Calculations on the (001) surface plane of TaNb$_{2}$O$_{6}$ (tantalum niobium oxide) (space group P4$_{2}$/mnm) (film 17.5 angstroms in thickness) with r2SCAN+D3(BJ) yield a work function Φ of 3.16 eV.
Calculations on an intermetallic Ni$_{3}$InBi(11$\bar{2}$0) slab (space group P$\bar{6}$m2) (film 8.5 angstroms in thickness) with PBEsol yield a work function Φ of 4.43 eV.